Computed values

compound  case  method  remark  result
Si3N4/Al0.25Ga0.75N (polar faces)  model's only N atom bonded to four Si in the amorphous Si3N4 in a stack  PBEsol on HSE06 geometries  atoms' shifts narrowly missed their lab check; one small model of the interface; includes this model's interface dipole  initial-state N 1s binding-energy shift (relative to the mean line inside the Al0.25Ga0.75N) -0.42 eV
Si(111)–Si3N4 interface  model's only N atom bonded to three Si and one H in the amorphous Si3N4 in a stack  PBEsol on HSE06 geometries  atoms' shifts narrowly missed their lab check; one small model of the interface  initial-state N 1s chemical shift referenced to the mean peak position inside the amorphous Si3N4 layer 1.81 eV